Sm2Ge2O7 (C2/m), wavelength: 193, thickness: 2000, diameter: 50, bias: 4.5, gap: HSE06, bands: semilocal, shift: -1.5 / HSE06, with a shift set by hand (remark: with an input set by hand; 4f levels left out) / theoretical band gap in the photodiode: 4.23 eV
monoclinic Ba$_{2}$Sr$_{5}$B$_{4}$S$_{13}$ (C2/c) / HSE06, with r2SCAN's spin-orbit correction / theoretical band gap in the photodiode: 3.54 eV